| Formula | Symmetry | Case | Functional | Formation energy [eV/atom] | measured |
|---|---|---|---|---|---|
| MnTi3Se6 | No. 148 | - | r2SCAN+rVV10 | -1.28 | - |
| Ca4ZnO5 | C2/m | - | DFT-r2SCAN | -2.85 | - |
| ZrSn(BO3)2 | No. 148 | - | DFT-HSE06 | -2.52 | - |
| Mo2O4(P2O7) | Pnma | - | r2SCAN+U | -2.13 | - |
| CuAlO2 | No. 122 | - | DFT-HSE06 | -2.04 | - |
| Nb36PdGa17C18 | No. 187 | - | DFT-r2SCAN | -0.60 | - |
| Ti3C2Sb | No. 194 | - | DFT-r2SCAN | -0.85 | - |
| PaOBr3 | No. 12 | - | r2SCAN+rVV10 | -2.27 | - |
| Sc6Ga2O | No. 225 | - | r2SCAN+rVV10 | -1.07 | - |
| ZrTa2C2 | No. 164 | - | DFT-r2SCAN | -0.71 | - |
| Rb2Zn3GeP4 | C222 | - | DFT-r2SCAN | -0.41 | - |
| MnNbSe5 | No. 11 | - | r2SCAN+rVV10 | -0.74 | - |
| Co2AlSi2 | No. 164 | - | DFT-r2SCAN | -0.45 | - |
| Ti4FeZn | No. 123 | - | DFT-r2SCAN | -0.15 | - |
| Gd3Bi2O8 | No. 8 | - | r2SCAN+rVV10 | -2.66 | - |
| TmBiPo3 | R-3m | no spin | r2SCAN+rVV10 | -0.69 | - |
| AcN2 | C2/c | - | DFT-r2SCAN | -0.94 | - |
| Sr7MgHg8S16 | No. 2 | - | HSEsol | -1.21 | - |
| perovskite YGaO3 | Pnma | - | DFT-r2SCAN | -2.99 | - |
| LiTlTi4(PO4)6 | No. 148 | - | DFT-HSE06 | -2.62 | - |
| NiSb2 | No. 58 | - | DFT-r2SCAN | -0.19 | formation enthalpy = -74.1 kJ/mol (ε) |
| AuInO2 | No. 166 | - | DFT-r2SCAN | -1.17 | - |
| AgIn2AsSe2 | No. 119 | - | DFT-HSE06 | -0.47 | - |
| Sc3Se2S2 | C2/m | - | DFT-r2SCAN | -2.09 | - |